r²SCAN+rVV10 predicts that the reaction CoCp(CO)2 → Co(C5H5)(CO)* + CO* (CoCp(CO)2 = dicarbonyl(cyclopentadienyl)cobalt) on Cu(111) (clean surface) (0.88 nm² supercell) (remark: a structure isn't fully relaxed) has a Co–C separation at the saddle point for the bond that breaks of 2.42 Å and a minimum possible magnitude of the transition state's imaginary frequency of 210 cm^-1.